Within r²SCAN, a Ga atom (bonded to 5 O; 3.88 Å from the defect) at interstitial H (charge -1; as H on metal; nearest metals Ga at 1.5 Å, In at 3.0 Å, Ga at 3.2 Å, Ga at 3.4 Å and Ga at 3.5 Å) in underdense amorphous InGaZnO4 of density 4.75 g/cm³ (remark: not checked against measurements; a learned potential made the glass; usually not the lowest form at this charge; without the cell's charged background, about 0.2 eV higher per unit of positive charge; with the core hole its sign may differ) is found to have an initial-state Ga 1s binding-energy shift (relative to its element's mean in the defect-free film) of -0.11 eV and an initial-state Ga 1s binding-energy shift (relative to the same atom without the defect) of -0.01 eV.
Within r²SCAN, a Ga atom (bonded to 4 O; 3.72 Å from the defect) at an O vacancy (charge 0; the missing O was bonded to 1 In, 1 Ga and 2 Zn; nearest metals Zn at 1.6 Å, Zn at 1.7 Å, In at 2.1 Å, Ga at 2.9 Å and Ga at 3.7 Å) in amorphous indium gallium zinc oxide with an atomic ratio of In:Ga:Zn = 1:1:2 (remark: not checked against measurements; a learned potential made the glass; includes a lasting rearrangement of the glass; with the core hole its sign may differ) is found to have an initial-state Ga 1s binding-energy shift (relative to its element's mean in the defect-free film) of -0.04 eV and an initial-state Ga 1s binding-energy shift (relative to the same atom without the defect) of 0.06 eV.
Within r²SCAN, a Ga atom (bonded to 4 O; 3.28 Å from the defect) at interstitial H (charge +1; as a hydroxyl; nearest metals Ga at 2.4 Å, Ga at 2.5 Å, Ga at 2.7 Å, Ga at 3.1 Å and Ga at 3.3 Å) in amorphous Ga2O3 (remark: not checked against measurements; a learned potential made the glass; includes a lasting rearrangement of the glass; without the cell's charged background, about 0.2 eV higher per unit of positive charge; with the core hole its sign may differ) is found to have an initial-state Ga 1s binding-energy shift (relative to its element's mean in the defect-free film) of 0.09 eV and an initial-state Ga 1s binding-energy shift (relative to the same atom without the defect) of -0.01 eV.